First-principles data

compound; system; theory; remark; piezoelectric coefficient d31 [pm/V]; piezoelectric coefficient d32 [pm/V]; piezoelectric coefficient d15 [pm/V]; piezoelectric coefficient d24 [pm/V]
Gd-doped polar orthorhombic ZrO₂ (Pca2₁) with Gd on 18.8% of cation sites and charge-compensating vacancies on 4.69% of O sites; unstressed, one Zr₂₆Gd₆O₆₁ special quasi-random structure, single-domain, long axis labelled 1, positive 3 along the polarization relative to the fluorite parent phase; DFT (r2SCAN); "not checked against measurements; the polar phase is strongly distorted; a more distorted form of the stress-free polar phase is lower; linear only in small strains"; 0.9; -1.5; 2.7; 12.2